TiSnO3 (R-3), (0001) surface, against: water / band alignment (HSE06, as a correction to r²SCAN) / HSE06 driving force for photocatalytic H₂ evolution at pH 7: 1.18 eV / VBM offset below the O₂/H₂O redox level at pH 7 (HSE06): 0.11 eV / lower of the HSE06 driving forces for hydrogen and oxygen evolution at pH 7: 0.11 eV